Compound  Symmetry  Case  Theory  Remark  Result
quartz (silicon dioxide)  P3221, no. 154  substitutional C impurity at the Si site complexed with a substitutional S impurity at the O site, charge -1, spin 1/2, about C1 symmetry, nucleus: C with 3 O at 1.33 to 1.36 Å, part of the defect and with the most spin  r²SCAN on HSE06 geometries  a lower, rearranged state exists; in a test radical the isotropic part was over 25% off the all-electron value  ¹³C Fermi contact term a 507 MHz; ¹³C anisotropic hyperfine parameter b (A∥ = a + 2b) 71.5 MHz
product complex of the gas-phase protolysis NbCp(CO)4 + N2H4 → Nb(NH2NH)(CO)4 + CpH  -  2S+1 = 1  ωB97X-D3(BJ)  -  relative entropy at 298 K and 1 bar (vs. separated reactants) -165.2 J/(mol K); sum of Hirshfeld charges on the atoms of the first reactant 0.08 e
substitutional B on the Ni site in amorphous Ni50Ta50  -  avg. over sites  PBEsol on r²SCAN geometries  not checked against measurements; a learned potential made the glass; only 2 sites gave a value; sites were chosen for an easy hop of the host's atom  binding energy to a neighboring Ni vacancy (positive = attractive) 0.38 eV; hopping barrier to a neighbouring vacant Ni site 1.40 eV
rutile stannic oxide  P42/mnm, no. 136  substitutional Al impurity at the Sn site complexed with a substitutional Nb impurity at the Sn site, charge +1, spin 1/2, about Cs symmetry, nucleus: Sn with 6 O at 2.07 to 2.08 Å, 4.61 Å from the atom with the most spin  DD-PBE0 on HSE06 geometries  -  Voronoi spin population of the atom -0.001 electrons
amorphous In-Ga mixed oxide with a molar In-to-Ga ratio of 1:1  -  Ga atom (bonded to 4 O; 2.66 Å from the defect) at interstitial H (charge -1; as H on metal; nearest metals Ga at 1.6 Å, In at 2.0 Å, Ga at 2.7 Å, In at 2.7 Å and Ga at 3.3 Å)  r²SCAN  not checked against measurements; a learned potential made the glass; usually not the lowest form at this charge; without the cell's charged background, about 0.2 eV higher per unit of positive charge; with the core hole its sign may differ  Ga 1s binding energy shift in the initial-state approximation, relative to the Ga mean in the pristine film -0.04 eV; Ga 1s binding energy shift without final-state effects, relative to the same atom in the absence of the defect -0.03 eV
ordered Ga0.5Al0.5Sb  P-4m2, no. 115  substitutional B impurity at the Al site, alloy with an ordered atomic arrangement  HSE06  -  only thermodynamically stable charge state 0.00 e
gaseous TeCl(NHtBu)  -  name: (tert-butylamido)chlorotellurium  binary-encounter-Bethe (BEB) theory on G0W0 levels//ωB97X-D3(BJ)  not checked against measurements  ionization rate constant Kiz for Maxwellian electrons at Te = 2 eV 9.5e-16 m³/s; ionization rate constant Kiz for Maxwellian electrons at Te = 3 eV 6.4e-15 m³/s; ionization rate constant Kiz for Maxwellian electrons at Te = 5 eV 3.7e-14 m³/s; ionization rate constant Kiz for Maxwellian electrons at Te = 10 eV 1.8e-13 m³/s
diamond (carbon)  -  B substitutional complexed with a Mg substitutional, q = +1, S = 1, approx. C3v  DD-PBE0 on HSE06 geometries  such values missed their lab check; not corrected for spin contamination  ZFS parameter D (spin-spin only) 2289 MHz; unsigned ZFS E value (electron spin dipolar term only) 0.00 MHz
amorphous indium gallium zinc oxide with an atomic ratio of In:Ga:Zn = 3:2:1  -  H atom (neighbours Ga at 1.63 Å (which has 3 O), In at 2.02 Å (5 O); nearest O at 2.68 and 2.79 Å) at an O vacancy holding one H (charge +1; as H on metal; the missing O was bonded to 1 In, 2 Ga and 1 Zn; nearest metals Ga at 1.9 Å, In at 2.4 Å, Zn at 2.5 Å, Ga at 2.6 Å and Ga at 3.5 Å)  HSE06 on r²SCAN geometries  such values missed their lab check, which had only other elements; a learned potential made the glass  C_Q(²H) 0.081 MHz; EFG tensor asymmetry 0.13
pentatitanium trisilicide  P63/mcm, no. 193  interstitial Br diffusion  r²SCAN+rVV10 on rescaled r²SCAN geometries  not checked against measurements  [001] migration barrier ΔE_mig without zero-point vibrational energy (ZPVE) 2.86 eV; migration energy Em along [001] including r2SCAN ZPE 2.86 eV
substrate-free Hf0.5Zr0.5O2 film 8 cation layers thick, cut parallel to the (011) plane of the monoclinic P21/c crystal  -  Hf and Zr ordered on alternate planes, 1 peroxide-forming O added to each side of the 38 Å² slab cell  r²SCAN+rVV10  not checked against measurements; rough  triplet–singlet energy difference (positive when the singlet is lower) 3.4 eV
CuCl2 (bulk)  C2/m  etch reaction CuCl2(s) + PF3(g) → CuCl2(PF3)(g)  rev-vdW-DF2//r²SCAN+rVV10  only r2SCAN+rVV10 has a lab check's verdict  overall energy of reaction per atom etched 1.03 eV
tungsten carbide  P-6m2, no. 187  vacancy-mediated migration of Ir, occupying the W lattice site, associated with a missing W atom  PBEsol on r²SCAN geometries  not checked against measurements  solute–vacancy binding energy (positive = attractive) 0.65 eV
amorphous GeSe  -  reaction Ge-Ge + H2S → Ge-SH + H-Ge of one molecule with one Ge-Ge bond, at one 2.6 Å bond picked for a low transition state, with the attacked Ge bonded to 2 Se and 1 Ge, and the leaving Ge to 2 Se and 2 Ge at angles of 103°, 110° and 127° to the bond, in the product  r²SCAN+rVV10  a learned potential made the glass; other bonds change too  r(Ge_attacked···Ge_leaving) 3.20 Å; separation between the Ge under attack and the incoming molecule's S 2.34 Å; distance between the S of the molecule and the transferred H 2.94 Å; internuclear distance r from the migrating H to the leaving-group Ge 1.54 Å
amorphous In-Zn oxide (In:Zn = 1:2)  -  Zn atom (bonded to 4 O; 2.69 Å from the defect) at an O vacancy with one H 2.5 Å away (charge -1; as H on metal; the missing O was bonded to 1 In and 3 Zn; the metals nearest to the vacant site are In at 1.6 Å, Zn at 1.8 Å, Zn at 1.8 Å, Zn at 2.1 Å and In at 3.4 Å)  r²SCAN  not checked against measurements; a learned potential made the glass; it may ionize in a larger cell; metals trap two of the electrons, and in HSE06 such forms are almost never as stable as charge +1; without the cell's charged background, about 0.2 eV higher per unit of positive charge; with the core hole its sign may differ  Zn 1s binding energy shift in the initial-state approximation, relative to the Zn mean in the pristine film -0.16 eV; Zn 1s binding energy shift without final-state effects, relative to the same atom in the absence of the defect -0.12 eV
zirconium diboride  P6/mmm, no. 191  interstitial Ga  PBEsol on r²SCAN geometries  not checked against measurements; may not be converged with the cell's size; it pushes an atom of B off its site  Ga defect formation energy (reference: elemental bulk Ga) 7.94 eV
iridium monosilicide  Pnma, no. 62  interstitial vanadium  optB86b-vdW on r²SCAN geometries  not checked against measurements  V defect formation energy (reference: elemental bulk V) 1.44 eV
reactant complex of the gas-phase reaction Hf(N(CH3)2)4 + C6H5OH → Hf(OC6H5)(N(CH3)2)3 + HN(CH3)2  -  singlet; second reactant: a molecular model of a phenolic hydroxyl; surface modeled: an oxidised carbon mask, or a resist  r²SCAN-D4//ωB97X-D3(BJ)  not checked against measurements  enthalpy relative to the separated reactants at 298 K -44.0 kJ/mol
an extra La atom in silicon-rich hydrogenated amorphous silicon nitride (SiN:H) with 13% H  -  Fermi level at mid-gap  DD-PBE0 on r²SCAN geometries  not checked against measurements; the glass is a bond-switching model  most stable charge state 1 e
gas-phase dissociative electron attachment e⁻ + Te(NH2)(NEt2) → Te(NEt2)⁻ + NH2  -  -  PBE0-D3(BJ)//ωB97X-D3(BJ)  not checked against measurements  thermodynamic threshold energy at 0 K 0.53 eV
GaSb (space group F-43m) doped with 2.7×10²⁰ cm⁻³ S occupying 1.56% of the Sb sublattice  -  periodic dopant array, charge state q = 0, cell fixed to the undoped r2SCAN+rVV10 lattice, no SOC  TASK on r²SCAN geometries  the same calculation in HSE06 missed its lab check  theoretical shift in band-gap energy when the undoped host is given as many electrons, balanced by a uniform positive background charge -0.001 eV
monoanion [Au(C3H2O4)2]⁻ in water solution  -  square planar, singlet, ligand bound by 4 carboxyl O; ligand, in any protonation state: malonate  ωB97M-V/SMD//B3LYP-D4 with no outer waters  -  HOMO energy level (E_HOMO) -10.428 eV; orbital energy of the possibly diffuse LUMO -1.262 eV; continuum solvation free energy ΔG_solv -230.6 kJ/mol; dipole moment relative to the centre of mass 4.69 D
SiH3 adsorbate on RuSi(110) in the CsCl structure, terminated by both Ru and Si, carrying 7.2 preadsorbed Cl per nm²  -  slab cell with a surface area of 0.97 nm²  rev-vdW-DF2  -  nearest surface Ru distance from adsorbate Si 2.43 Å; shortest adsorbate-surface Si-Si bond length 2.70 Å; nearest surface Ru distance from adsorbate H 1.70 Å; longest silicon-hydrogen bond length in the adsorbate 1.73 Å
the reaction CH3CH2I* → CH3CHI* + H* on Ru(0001) precovered with 5.9 Cl per nm²  -  1.02 nm² cell  harmonic transition-state theory on r²SCAN+rVV10//rev-vdW-DF2  the same calculation in rev-vdW-DF2 missed its lab check on clean surfaces' barriers; the barrier may be too high, as the path starts above the reactants' lowest state  log10 k_fwd (s⁻¹) at 200 °C 3.8; log10 k_fwd (s⁻¹) at 300 °C 5.3; log10 k_fwd (s⁻¹) at 400 °C 6.3; log10 of the reverse rate coefficient in s⁻¹ per surface site at 300 °C, for unit coverages of the reacting species 7.3
CH3CHC adsorbed on Al-terminated D023-ZrAl3(110)  -  -  rev-vdW-DF2  -  net Bader charge of the adsorbate -1.68 e; adsorbate-induced work function change, one adsorbate per 1.47 nm² -0.13 eV; ω_max of the adsorbate (harmonic) 2984 cm-1
beta-Ga2O3  C2/m  Cl on O's site next to Zn on Ga's site, charge +1, spin 1/2, on the Ga site with 4 O at a mean 1.84 Å and the O site with 3 Ga at a mean 1.91 Å, about C1 symmetry, nucleus: O with 3 Ga at 1.88 to 2.08 Å, 2.34 Å from the atom with the most spin  HSE06  -  ¹⁷O Fermi contact term -61.0 MHz; anisotropic ¹⁷O hyperfine coupling constant b (A∥ = a + 2b) -53.0 MHz; ¹⁷O quadrupole coupling constant -1.09 MHz; asymmetry parameter of the electric-field-gradient (EFG) tensor 0.50; Voronoi spin population of the atom 0.318 electrons; spin-up minus spin-down s occupation in the atom's PAW sphere 0.010 electrons
amorphous In-Ga mixed oxide with a molar In-to-Ga ratio of 1:5  -  O atom (bonded to 3 Ga; 2.62 Å from the defect) at an O vacancy holding two H (charge 0; as two H on metals; the missing O was bonded to 3 Ga; nearest metals Ga at 1.9 Å, Ga at 1.9 Å, Ga at 2.1 Å, Ga at 3.1 Å and Ga at 3.6 Å)  HSE06 on r²SCAN geometries  such values missed their lab check; a learned potential made the glass  ¹⁷O QCC (C_Q) 5.57 MHz
zero-bias junction of FE Hf0.5Zr0.5O2(001) (Pca2_1) with O-terminated IrO2(100) on both sides  -  8 cation planes thick, ordered alloy, rutile IrO2 strained to fit the film, abrupt single-domain model, polarization counted from cubic fluorite, with 1/2 O removed and 1/2 F added for each outermost cation at its top interface, polarized toward the top interface  PBEsol with a finer k-mesh on r²SCAN+rVV10 geometries  not checked against measurements; an electrode reconstructed; the film became distorted at an interface; the reference film became distorted at an interface; includes any change in the interface's reconstruction  energy change from the stoichiometric interface (relative to O2 and F2 at 0 K, uncorrected) -0.65 eV per O replaced
monoclinic zirconium dioxide  -  substitutional N impurity at the O site, 4-coordinate O site, mean O–Zr bond length 2.21 Å, spin-only moments 1 μB (charge 0) and 0 μB (charge -1), charge 0 in a higher-lying local minimum  HSE06  one charge is never the lowest (negative U)  (0/-) defect level above the top of the valence band 1.44 eV; (0/-) defect level below the bottom of the conduction band 3.85 eV
hydroxylated monoclinic HfO2(-111) with terminal and bridging OH densities of 2.3 and 2.3 nm⁻² respectively  -  band of the O-H stretch of OH bonded to Hf (one mode per cell) at the reacting site before the step O-H* + AlEt3 → O-AlEt2* + C2H6, 1.3 nm² per periodic cell  PBEsol  not checked against measurements  infrared band strength per cell for out-of-plane polarisation 10 km/mol
H2* → 2 H* on silicon-terminated NiSi2(111) precovered with 7.8 chlorine atoms per square nanometre  -  slab cell with a surface area of 1.15 nm²  optB88-vdW//rev-vdW-DF2  the same calculation in rev-vdW-DF2 missed its lab check on clean surfaces' barriers; a stray imaginary mode, so a lower structure may lie near; DFT didn't follow the whole path; it binds differently on the clean surface  ΔETS relative to the clean surface (gas-phase reference for both) 0.36 eV
zircon (ZrSiO4)  -  oxygen–silicon divacancy, charge -1, spin 1/2, about C1 symmetry, nucleus: Si with 4 O at 1.62 to 1.63 Å, 3.74 Å from the atom with the most spin  PBEsol on HSE06 geometries  this charge is never the stable one; the isotropic part lacks core polarization  ²⁹Si isotropic hyperfine coupling constant -27.4 MHz; axial spin-dipolar term b of the ²⁹Si A-tensor (A∥ = a_iso + 2b) -3.17 MHz